DFT results

With r2SCAN meta-GGA, we obtain for the (0001) surface of Ca₂Rh₃Si [#166] (remark: on (0001), next to Ca and Rh) a barrier to splitting gaseous N2 in r2SCAN of 0.34 eV, a barrier to splitting adsorbed N2 in r2SCAN of 1.49 eV and a transition-state energy for splitting N2 in r2SCAN of 0.34 eV.
With r2SCAN meta-GGA, we obtain for the (010) surface of K₂MnP₂ [#72] (remark: on (010), next to K, Mn and P) a barrier to splitting gaseous N2 in r2SCAN of 2.15 eV, a barrier to splitting adsorbed N2 in r2SCAN of 2.26 eV, a transition-state energy for splitting N2 in r2SCAN of 2.148 eV and an energy of N2's fragments side by side in r2SCAN of 0.32 eV.
Calculations on the (111) surface of β-MoB [Cmcm] with r2SCAN meta-GGA (remark: on (111), next to B and Mo) yield a barrier to splitting gaseous N2 in r2SCAN of 0.80 eV and an energy of N2's fragments side by side in r2SCAN of -1.53 eV.
With r2SCAN meta-GGA, we obtain for the (130) surface of Mo₃FeB₃ [#63] (remark: on (130), nearest to Fe) a barrier to splitting gaseous N2 in r2SCAN of 0.10 eV.